* GaBNAs in P3m1: LDA+SOC density of states within about 0.2 eV of the Fermi level 0.214 states/eV per atom
* In2PSb in R3m, (11-20)-plane biaxial strain: +1.6%: DFT-PBEsol lattice constant a 4.419 Å, lattice constant c 21.92 Å, density 5.210 g/cm³, mean distance to the nearest neighbour 2.635 Å, shortest distance from P to its first shell of neighbours 2.567 Å, longest distance from P to its first shell of neighbours 2.667 Å
* RbCaInP2 in P-4m2, (001)-plane biaxial strain: +2.4%: DFT-PBEsol lattice constant a 4.731 Å, lattice constant c 7.689 Å, density 2.917 g/cm³, mean distance to the nearest neighbour 2.880 Å, shortest distance from P to its first shell of neighbours 2.751 Å, longest distance from P to its first shell of neighbours 2.751 Å
* CdZnS2 in P3m1: revPBE calculated smallest direct gap 1.346 eV
* Ta2O4S in C2/m, at 3 GPa: DFT-PBEsol volume 20.3 Å³ per atom
* Ge3Si in P-4m2, (100)-plane biaxial strain: -1%: GFN1-xTB (tight binding) volume 23.4 Å³ per atom
* TiNbSi4 in F222, (010)-plane biaxial strain: -2.4%: DFT-PBE lattice constant a 4.706 Å, lattice constant b 8.404 Å, lattice constant c 8.417 Å, density 5.050 g/cm³, mean distance to the nearest neighbour 2.493 Å, shortest distance from Si to its first shell of neighbours 2.473 Å
* rock-salt TiN in Fm-3m, +1% uniaxial strain along [110], other dimensions held: MEAM (force field) lowest optical phonon at the zone centre (negative if imaginary) 530.0 cm⁻¹